The band of the bend of NH bonded to two Si (the 3rd highest in wavenumber of 3 such; one mode per cell) at the reacting site after the step N-H* + Si(nPr)Cl3 → N-Si(nPr)Cl2* + HCl on NH2/NH-terminated β-Si3N4(0001) (6.0 NH2 nm⁻², 6.0 NH nm⁻²) (1.5 nm² cell) was studied in rev-vdW-DF2 (remark: not checked against measurements; the product may have lower forms), where its infrared intensity (per cell, field normal to the surface) equals 2.2 km/mol.
The band of the symmetric C-H stretch of CH2 bonded to O and Ru (one mode per cell) at the reacting site after the step OMe* → H2C=O* + H* (earlier: OMe is adsorbed alone) on bare Ru(0001) surface (1.0 nm² cell) was studied in r2SCAN+rVV10 (remark: not checked against measurements; the product may have lower forms), where its infrared intensity (per cell, field normal to the surface) equals 8.0 km/mol.
Within rev-vdW-DF2, the band of the torsion of OH bonded to Si (one mode per cell) at the reacting site before the step O-Hf(C5H5)2Cl* + H2O → O-Hf(C5H5)2(OH)* + HCl (earlier: HfCp2Cl2 binds at O-H and loses Cl as HCl) on Q³ α-cristobalite SiO2(101) surface (4.9 SiOH nm⁻²) (1.6 nm² cell) (remark: not checked against measurements; less sure, as it couples to atoms that were held) is found to have an infrared intensity (per cell, field normal to the surface) of 0.5 km/mol.
Within GGA-PBEsol, the band of the rock of CH2 bonded to C and three Mo (one mode per cell) at the reacting site before the step Et* + H* → C2H6 (earlier: C2H6 dissociates at a bond to H) on bare Mo(110) surface (1.1 nm² cell) (remark: not checked against measurements) is found to have an infrared intensity (per cell, field normal to the surface) of 0.0 km/mol.
The band of the bend of OH bonded to two Zn (the lower in wavenumber of 2 such; one mode per cell) at the reacting site after the step O-AlCl2* + H2O → O-AlCl(OH)* + HCl (earlier: AlCl3 monomer binds at O-H and loses Cl as HCl) on amorphous InGaZnO4 with 6.9 OH per nm² (1.2 nm² cell) was studied in rev-vdW-DF2 (remark: not checked against measurements; one small patch, and a learned potential made the glass; the product may have lower forms), where its infrared intensity (per cell, field normal to the surface) equals 2.8 km/mol.
The band of the O-H stretch of weakly hydrogen-bonded OH bonded to two Hf (the higher in wavenumber of 2 such; one mode per cell) at the reacting site after the step O-H* + (O)2HfCl2* → (O)3HfCl* + HCl (earlier: HfCl4 binds at O-H and loses Cl as HCl, then the grafted group loses Cl as HCl to another O-H; one surface proton had also moved) on hydroxylated monoclinic HfO2(001), with 7.6 bridging OH per nm² (1.1 nm² cell) was studied in rev-vdW-DF2 (remark: not checked against measurements; the product may have lower forms), where its infrared intensity (per cell, field normal to the surface) equals 21 km/mol.
The band of the bend of SiH bonded to two Cl and Ge (the lower in wavenumber of 2 such; one mode per cell) at the reacting site after the step SiHCl3(g) → SiHCl2* + Cl* (at two bonded surface atoms (bare Ge and bare Ge)) on Si(110) covered with hydrogen except at the reacting site (1.3 nm² cell) was studied in GGA-PBEsol (remark: not checked against measurements; the product may have lower forms), where its infrared intensity (per cell, field normal to the surface) equals 52 km/mol.
Within rev-vdW-DF2, the band of the rock of CH3 bonded to Si (the highest in wavenumber of 3 such; 3 modes per cell) at the reacting site before the step Cl* + SiMe3* → SiMe3Cl (earlier: SiMe3Cl dissociates at its bond to Cl) on bare Ir(111) (1.0 nm² cell) (remark: not checked against measurements) is found to have an infrared intensity (per cell, field normal to the surface) of 56 km/mol.
Within r2SCAN+rVV10, the band of the antisymmetric Si-C stretch of CH3 bonded to Si (mixed with the Al-O stretch of OH bonded to two Al; rock of CH3 bonded to Si; 2 modes per cell) at the reacting site before the step O-SiMe3* + TiCl4 → O-TiCl3* + SiMe3Cl (earlier: SiMe3(NMe2) binds at O-H and loses NMe2 as HNMe2) on hydroxyl-terminated α-Al2O3(0001) (15.3 μ-OH/nm²) (1.4 nm² cell) (remark: not checked against measurements) is found to have an infrared intensity (per cell, field normal to the surface) of 13 km/mol.
The band of the Ge-H stretch of GeH bonded to three Ge (one mode per cell) at the reacting site after the step PH3(g) → PH2* + H* (at the two atoms of one dimer (bare Ge and bare Ge)) on bare Ge(001) slab with the (2×1) reconstruction (2.6 nm² cell) was studied in r2SCAN+rVV10 (remark: not checked against measurements; the product may have lower forms), where its infrared intensity (per cell, field normal to the surface) equals 21 km/mol.